Computed values

| Compound | Theory | Remark | Result | expt. |
|---|---|---|---|---|
| Pa-3 PtAs2(110) on F-43m BeS(110) | r²SCAN+rVV10 with HSE06 band edges | - | valence offset (film less substrate) 1.73 eV | - |
| P4/nmm LiOH(001) on Pca21 ZrO2(100) | r²SCAN+rVV10 with HSE06 band edges | - | valence offset (film less substrate) -0.113 eV; conduction offset (film less substrate) 0.573 eV | - |
| Cs2HgO2 (110) [I4/mmm]/ZnO (11-20) [P6_3mc] | r²SCAN+rVV10 with HSE06 band edges | - | valence offset (film less substrate) 0.156 eV; conduction offset (film less substrate) 1.04 eV | - |
| ZnO (11-20) [P6_3mc]/La2Sn2O7 (100) [Fd-3m] | r²SCAN+rVV10 with HSE06 band edges | - | valence offset (film less substrate) 0.167 eV; conduction offset (film less substrate) -1.75 eV | - |
| Imma Zn2SnO4(100) [spinel (110)] on Fm-3m Ar(110) | r²SCAN+rVV10 with HSE06 band edges | - | valence offset (film less substrate) 4.11 eV; conduction offset (film less substrate) -3.49 eV | - |
| PdSe2 (001) [Pbca]/Ga2O3 (100) [C2/m] | r²SCAN+rVV10 with HSE06 band edges | - | valence offset (film less substrate) 2.68 eV | - |
| Fm-3m BaO(100) on I-42d CuAlTe2(001) | r²SCAN+rVV10 with HSE06 band edges | - | valence offset (film less substrate) -0.00284 eV; conduction offset (film less substrate) 1.11 eV | - |
| R-3m RbNdS2(0001) on R-3m Bi2Te3(0001) | r²SCAN+rVV10 with HSE06 band edges | 4f levels left out | valence offset (film less substrate) 0.598 eV; conduction offset (film less substrate) 3.41 eV | - |
| CsICl2 (11-20) [R-3m]/Sb2Te3 (0001) [R-3m] | r²SCAN+rVV10 with HSE06 band edges | - | valence offset (film less substrate) -1.65 eV; conduction offset (film less substrate) 1.35 eV | - |
| SnO2 (110) [P4_2/mnm]/Cs2P3 (111) [Fmmm], lattice match 3 | r²SCAN+rVV10 with HSE06 band edges | - | valence offset (film less substrate) -2.93 eV; conduction offset (film less substrate) -1.47 eV | - |
| P-4m2 InGaP2(100) [zincblende (110)] on Pnnm RuP2(101) | r²SCAN+rVV10 with HSE06 band edges | - | valence offset (film less substrate) -0.363 eV; conduction offset (film less substrate) 0.371 eV | - |
| P213 RuSi(100) on P42/mnm MgF2(100) | r²SCAN+rVV10 with HSE06 band edges | - | valence offset (film less substrate) 6.43 eV; conduction offset (film less substrate) -2.51 eV | - |
| AgAuF4 (110) [I4/mcm]/CuInS2 (110) [I-42d] | r²SCAN+rVV10 with HSE06 band edges | - | valence offset (film less substrate) -0.915 eV; conduction offset (film less substrate) 0.198 eV | - |
| GeO2 (100) [P4_2/mnm]/InS (010) [Pnnm] | r²SCAN+rVV10 with HSE06 band edges | - | valence offset (film less substrate) -2.07 eV; conduction offset (film less substrate) -0.212 eV | - |
| R-3c Ga2O3(0001) on Fm-3m SnTe(111) | r²SCAN+rVV10 with HSE06 band edges | - | valence offset (film less substrate) -4.33 eV; conduction offset (film less substrate) 0.0532 eV | - |
| P63/mmc WS2(0001) on P63mc AlN(0001)A | r²SCAN+rVV10 with HSE06 band edges | - | valence offset (film less substrate) 0.755 eV; conduction offset (film less substrate) -3.39 eV | - |
| C2/m As2Te3(001) on R-3m Ba2PCl(0001) | r²SCAN+rVV10 with HSE06 band edges | - | valence offset (film less substrate) -0.153 eV; conduction offset (film less substrate) -1.30 eV | - |
| HfO2 (110) [Pca2_1]/Ge (110) [Fd-3m] | r²SCAN+rVV10 with HSE06 band edges | - | valence offset (film less substrate) -4.12 eV; conduction offset (film less substrate) 1.25 eV | the interface of Ge with HfO2: valence band offset 3 eV (Ge's edge is the higher, film, oxide grown by MOCVD, internal photoemission), conduction band offset 2.2 eV (HfO2's edge is the higher, MBE film on nitridated Ge, internal photoemission) |
| SnSe (010) [Cmcm]/NbBO4 (110) [I4_1/amd] | r²SCAN+rVV10 with HSE06 band edges | - | valence offset (film less substrate) 3.89 eV; conduction offset (film less substrate) 0.0774 eV | - |
| TlBr (100) [Pm-3m]/MgH2 (100) [P4_2/mnm] | r²SCAN+rVV10 with HSE06 band edges | - | valence offset (film less substrate) 2.34 eV; conduction offset (film less substrate) -0.694 eV | - |
| P-3m1 La2O3(0001) on Fm-3m Be2C(111) | r²SCAN+rVV10 with HSE06 band edges | - | valence offset (film less substrate) -3.48 eV; conduction offset (film less substrate) -0.113 eV | - |
| SmSI (0001) [R-3m]/SnO2 (100) [P4_2/mnm] | r²SCAN+rVV10 with HSE06 band edges | 4f levels left out | valence offset (film less substrate) 2.35 eV; conduction offset (film less substrate) 2.67 eV | - |
| Fddd RuAl2(001) on P63/mmc InSe(0001) | r²SCAN+rVV10 with HSE06 band edges | - | valence offset (film less substrate) 1.19 eV; conduction offset (film less substrate) 0.661 eV | - |
| MoS2 (0001) [P6_3/mmc]/CdSe (110) [F-43m], lattice match 2 | r²SCAN+rVV10 with HSE06 band edges | - | valence offset (film less substrate) 0.425 eV; conduction offset (film less substrate) 0.481 eV | - |